| crystal | theory | remark | shortest bond from adsorbate Ta to surface N [Å] | shortest bond from adsorbate Ta to surface Ta [Å] | shortest bond from adsorbate Cl to surface Ta [Å] | shortest bond from adsorbate N to surface Ta [Å] | longest Ta-Cl bond length within the adsorbate [Å] | Cl-H bond length within the adsorbate [Å] |
|---|---|---|---|---|---|---|---|---|
| Ta(HCl)(NH)Cl3 adsorbed on N-terminated ε-TaN(10-11) | rev-vdW-DF2 | some starts fell apart, so it may be short-lived | 2.03 | 2.86 | 2.55 | 2.15 | 2.80 | 1.30 |